When MgLaGa2Al [I-4m2] is calculated with DFT-HSE06, the calculated bandgap is 0.0 eV.
We ran DFT-PBEsol on the (100) surface of ErAgTe2 [P-421m] (3.5 Å film) and found that its magnetic moment per atom is 0.6 μB per atom.
When half-Heusler MgNiSb is calculated with DFT-r2SCAN, the lattice constant a is 6.033 Å. In the lab, MgNiSb (F-43m) shows a = 6.045 Å (C1_b).
When ZrSnO4 [I41md] is calculated with DFT-HSE06, the calculated density is 6.088 g/cm3, the average nearest-neighbor distance is 2.069 Å, the lattice constant a is 6.800 Å, the unit-cell parameter c is 6.463 Å, the mean separation ⟨d⟩ between tin and its 6 closest neighbors is 2.072 Å and the mean separation ⟨d⟩ between zirconium and its 6 closest neighbors is 2.097 Å.
When RhTeBr [C2/m] is calculated with rVV10, the lowest zone-center optical phonon frequency (negative if imaginary) is 72.42 cm⁻¹.
We ran DFT-r2SCAN on a lanthanum-on-molybdenum substitution in A15 Mo₃Ir (1 out of 24) and found that its ΔE_sub is 2.9 eV.
When a neutral zirconium-site vacancy (next to 3 Mg and 9 Zr) in Mg₃Zr₄ [No. 176] (calculated in a cell of 28 atoms) is calculated with DFT-r2SCAN, the electronic density of states near the Fermi level (within about 0.4 eV) is 0.880 states/eV per atom.
When La₂Cu₂O₅ [No. 12] is calculated with DFT-PBEsol, the ΔE_f is -2.2 eV per atom.
We ran SOGGA on a tellurium-on-copper substitution (site 2 of 2) in Cu₃AsS₄ [No. 31] (1 out of 12) (remark: doubtful: it includes the strain energy of another functional's geometry) and found that its ΔE_sub is 2.3 eV.
When BaCaCuN [Cmcm] is calculated with DFT-r2SCAN, the B_0 is 43 GPa.
When a neutral strontium-site vacancy (site 2 of 4) in Sr₆IrRh [No. 38] (24-atom supercell, referenced to the pure elements) is calculated with OFR2 (remark: doubtful: it includes the strain energy of another functional's geometry), the E_f is 2.1 eV.
When a slab cut parallel to the (100) plane of ZrIn₃ (≈11 Å thick, In → Pb substitution at the outermost In sites) is calculated with vdW-DF3-opt1, the electronic density of states near the Fermi level (within about 0.2 eV) is 0.529 states/eV per atom.